Computed values

compound & symmetry & case & functional & ΔE relative to the Cm ordered structure (50% unlike pairs) [meV/atom] \\
\hline
InAl2Sb3 & Cm & Cm order with 44% unlike pairs & MACE-MPA-0 (machine-learned potential) & 6.137 \\